Calculated properties

| crystal | symmetry | system | method | remark | result |
|---|---|---|---|---|---|
| OsAl | Pm-3m | Li migration by the vacancy mechanism, on Os's site, paired with a vacancy of Os | PBEsol on r2SCAN geometries | not checked against measurements; an upper bound; activation energies built on it missed their lab check | E_m (3D) 3.02 eV; maximum saddle-point energy of the dopant-moving jumps, with the lowest dopant–vacancy pair as zero 1.22 eV |
| cubic O3Y2 | - | vacancy-assisted diffusion of substitutional N on O sites, path: the lowest for long-range travel, charge -1 | DFT (PBEsol) | not checked against measurements | diffusion energy barrier 2.09 eV |
| tantalum aluminum carbide Ta2AlC | P63/mmc, no. 194 | Au diffusion by exchange with a vacancy, on Al's site, paired with a vacancy of Al | r2SCAN meta-GGA | not checked against measurements; activation energies built on it missed their lab check | migration energy in the (001) plane 0.63 eV; maximum saddle-point energy of the dopant-moving jumps, with the lowest dopant–vacancy pair as zero 0.42 eV |
| nickel silicide NiSi | Pnma, no. 62 | Ir diffusion by exchange with a vacancy, on Ni's site, paired with a vacancy of Ni, axes b < a < c | PBEsol on r2SCAN geometries | not checked against measurements; activation energies built on it missed their lab check | migration barrier E_m (∥ [100]) 2.84 eV; E_m (3D), upper bound 2.97 eV; maximum saddle-point energy of the dopant-moving jumps, with the lowest dopant–vacancy pair as zero 2.97 eV |
| TiSi | Pnma | Ni migration by the interstitial mechanism, axes b < c < a | PBEsol on r2SCAN geometries | not checked against measurements | migration barrier E_m (∥ [010]) 2.05 eV; E_m (3D) 2.28 eV; formation energy of the highest transition state for Ni migration, referenced to bulk Ni 3.38 eV |
| Al | Fm-3m, no. 225 | Mo diffusion by exchange with a vacancy, on Al's site, paired with a vacancy of Al | RPBE on r2SCAN geometries | not checked against measurements | E_m (3D) 2.10 eV; maximum saddle-point energy of the dopant-moving jumps, with the lowest dopant–vacancy pair as zero 2.10 eV; binding energy of the solute–vacancy pair (positive values mean binding) -0.05 eV |
| Ni2Si | Pnma | Os migration by the vacancy mechanism, on Ni's site, paired with a vacancy of Ni, axes b < a < c | PBEsol on r2SCAN geometries | not checked against measurements; activation energies built on it missed their lab check | migration barrier E_m (∥ [010]) 1.76 eV; upper limit of the migration energy within the (100) plane 2.44 eV; E_m (3D), upper bound 2.94 eV; maximum saddle-point energy of the dopant-moving jumps, with the lowest dopant–vacancy pair as zero 1.76 eV |
| rock-salt CTa | - | N diffusing interstitially, path: the lowest for long-range travel | r2SCAN meta-GGA | not checked against measurements | diffusion energy barrier 1.05 eV; migration volume (positive if pressure raises the barrier) -1.0 Å³; slope of migration energy vs. tensile biaxial strain in the (001) plane 34 meV/%; strain coefficient of the migration energy under uniaxial tension along [100] 15 meV/% |
| titanium silicide TiSi2 | Cmcm, no. 63 | Mn diffusing interstitially, axes a < c < b | optB86b-vdW on r2SCAN geometries | not checked against measurements | migration energy in the (010) plane 3.78 eV; E_m (3D), upper bound 3.82 eV; formation energy of the highest transition state for Mn migration, referenced to bulk Mn 4.41 eV |
| diffusion of the interstitial O along the coincidence interface of Si-terminated NiSi2(111) with N-terminated TiN(111) | - | matched at 7:12 surface cells, rotated by 10.9°, TiN strained by -2.8% and -2.8% | RPBE | the same calculation in r2SCAN missed its lab check; an idealized interface; some host atoms leave their sites in the lowest form | ΔE_m ([-101]) 1.44 eV; ΔE_m ([1-21]) 1.44 eV; excess migration barrier over bulk for the easiest direction 0.60 eV; migration barrier in the easiest direction minus the bulk's, plus the segregation energy -1.05 eV |
| zirconium carbide ZrC | Fm-3m, no. 225 | Zn diffusion by exchange with a vacancy, on C's site, paired with a vacancy of C | r2SCAN meta-GGA | not checked against measurements; activation energies built on it missed their lab check | E_m (3D) 3.26 eV; maximum saddle-point energy of the dopant-moving jumps, with the lowest dopant–vacancy pair as zero 1.62 eV |
| Mo2C | Pbcn | Ga migration by the interstitial mechanism, axes a < c < b | optB86b-vdW on r2SCAN geometries | not checked against measurements | migration barrier E_m (∥ [001]) 1.31 eV; E_m (3D) 2.17 eV; formation energy of the highest transition state for Ga migration, referenced to bulk Ga 5.75 eV |
| nickel silicide NiSi2 | Fm-3m, no. 225 | Ag diffusing interstitially | RPBE on r2SCAN geometries | not checked against measurements | E_m (3D) 0.89 eV; formation energy of the highest transition state for Ag migration, referenced to bulk Ag 4.81 eV |
| rhombohedral AlLaO3 | R-3c, no. 167 | P diffusing interstitially, path: the lowest for long-range travel, charge -1 | DD-r2SCAN | depends on the cell's size; not checked against measurements | diffusion energy barrier 1.36 eV |
| RuSi | Pm-3m | Na migration by the vacancy mechanism, on Ru's site, paired with a vacancy of Ru | optB86b-vdW on r2SCAN geometries | not checked against measurements; an upper bound; sensitive to the numerical settings; activation energies built on it missed their lab check | E_m (3D) 3.49 eV; maximum saddle-point energy of the dopant-moving jumps, with the lowest dopant–vacancy pair as zero 1.31 eV |
| diffusion of the interstitial O along the Σ5 (210)[001] symmetric tilt grain boundary in L12 Al3Sc | - | - | DFT (PBEsol) | not checked against measurements | ΔE_m ([001]) 0.62 eV; ΔE_m ([1-20]) 0.66 eV; excess migration barrier over bulk for the easiest direction 0.20 eV; migration barrier in the easiest direction minus the bulk's, plus the segregation energy -0.52 eV |